Calculated properties

crystal	symmetry	system	theory	remark	result
InGaAl2P4	Amm2	+1% biaxial strain in the (001) plane	HSEsol	-	theoretical E_g (direct) 2.088 eV
HfFe5	#216	at 5 GPa	hybrid DFT (HSE06)	-	net spin moment 2.04 μ_B/atom
AuGeAs	#160	-	PET-OMat-S (machine-learned potential)	-	modulus of rigidity (Hill average) 27.13 GPa; polycrystalline Young's modulus (Hill) 68.94 GPa; single-crystal elastic constant C11 73.31 GPa; single-crystal elastic constant C12 12.82 GPa; single-crystal elastic constant C13 27.47 GPa; single-crystal elastic constant C33 240.8 GPa
Zr2S3Se	P3m1	-	r2SCAN+D3(BJ)	-	volume per atom 23.3 Å³ per atom
RhPdZnGe	P4mm	-	DFT (PBEsol)	without LO-TO splitting	highest Γ-point phonon frequency 210 1/cm
InGa3TeSe2S	#8	-	r2SCAN+D3(BJ)	-	orientationally averaged effective hole mass (harmonic average) 0.379 mₑ; highest Γ-point phonon frequency of the simulation cell 307.8 1/cm; enthalpy of mixing ΔH_mix from the Cm end members In4TeSe2S and Ga4TeSe2S 8.641 meV per atom
yttrium fluoroselenide (YSeF)	#129	-	DFT (PBEsol)	-	single-crystal elastic constant C13 70.86 GPa; single-crystal elastic constant C33 152.8 GPa; single-crystal elastic constant C44 55.35 GPa; Poisson's ratio (Voigt–Reuss–Hill average) 0.271; polycrystalline longitudinal sound velocity 5.389 km/s; aggregate shear-wave velocity V_S 3.019 km/s
PdNiP	#189	-	SevenNet-0 (machine-learned potential)	without LO-TO splitting	highest Γ-point phonon frequency 289 1/cm
OsP4	C2221	-	DFT (PBEsol)	-	average electron effective mass 0.33 mₑ
Ba2Ni2In	#166	at 1 GPa	DFT (PBEsol)	-	volume per atom 30.5 Å³ per atom
K2CaCdBi2	#115	-	hybrid DFT (HSE06)	-	cell parameter a 5.070 Å; c lattice constant 8.598 Å; volumetric mass density 4.873 g cm⁻³; average nearest-neighbor distance 3.333 Å; mean bond length at the Bi site for 4-fold coordination 3.136 Å
Sr2PdPtBi2	#7	-	DFT (r2SCAN)	-	mean Bi-site bond distance (CN = 3) 2.694 Å
Ca2SF2	#164	+4.5% shear strain between [0001] and [1-100]	DFT (PBEsol)	-	softest optical mode frequency at q = 0 (negative if unstable) 147.0 1/cm; average high-frequency dielectric constant 3.452; polarization-averaged long-wavelength refractive index 1.858
BaMgPH	#186	-3% biaxial strain in the (0001) plane, other dimensions held	DFT (PBEsol)	-	static dielectric constant 12.6
Cs4ZnP2	#166	+1.6% biaxial strain in the (0001) plane, other dimensions held	SevenNet-l3i5+D3(BJ) (machine-learned potential)	-	strain energy per atom 1.916 meV per atom; average of the two in-plane principal stresses (tension taken as positive) 0.424 GPa
In2Al2As3Sb	#160	+3% uniaxial strain along [1-100]	SG4	-	softest optical mode frequency at q = 0 (negative if unstable) 25.86 1/cm